Simulation summary

SiO2(101) (α-cristobalite, 4.9 single silanols/nm²), band of the O-H stretch of weakly hydrogen-bonded OH bonded to Si (one mode per cell) at the reacting site before the step O-SiH2I* + H2O → O-SiH2(OH)* + HI (earlier: SiH2I2 binds at O-H and loses I as HI), 1.6 nm² cell by DFT-PBEsol (remark: not checked against measurements; rough, from few k-points) → IR band intensity per simulation cell (sum over both field directions parallel to the surface) 670 km/mol